Q: What does DFT-HSE06 give for Ca₇Cd₂Se₃S₆ (P3̄m1, #164)?
A: The theoretical band gap is 2.04 eV.

Q: What does DFT-r2SCAN give for Ti₈CuC₃N₄ (P4₃32, #212)?
A: The theoretical band gap is 0.00 eV.

Q: What does r2SCAN+rVV10 give for BiMnSbSe₂S₂ (P2₁, #4)?
A: The theoretical band gap is 1.07 eV.

Q: What does r2SCAN+rVV10 give for RbAsS6 (Pc)?
A: The theoretical band gap is 2.38 eV.

Q: What does r2SCAN+rVV10 give for Cs₂MgP₂S₆ (P2₁/c, #14)?
A: The theoretical band gap is 3.40 eV.

Task: estimate the DD-RSH-CAM with spin-orbit coupling result for Li₂Ca₆Mg₃ZrS₁₂ (Cm, #8).
Answer: theoretical band gap 3.49 eV

Task: estimate the DFT-HSE06 result for Ra₂P₂S₆ (P3̄m1, #164).
Answer: theoretical band gap 2.90 eV

Q: What does DFT-r2SCAN give for TmRu (Pm3̄m, #221) (remark: 4f levels left out)?
A: The theoretical band gap is 0.00 eV.

Q: What does DFT-HSE06 give for AlSi₂₉C₂₉N (Cm, #8)?
A: The theoretical band gap is 3.20 eV.

Q: What does DFT-HSE06 give for W₂O₇ (R3, #146)?
A: The theoretical band gap is 3.66 eV.

Q: What does DFT-HSE06 give for In15IrO24 (R-3)?
A: The theoretical band gap is 1.05 eV.

Q: What does r2SCAN+U give for MgAl2O4 (Imma)?
A: The theoretical band gap is 5.65 eV.